First-principles data

Calculations on Mg₂TiSiO₆ in R3 (+1% uniaxial strain along [0001]) with PBE yield a mean transverse strain of -0.153 %.

With PBE, we obtain for CoNiSi₄ in P4/mmm (+2% uniaxial strain along [001]) a mean transverse strain of -0.739 %.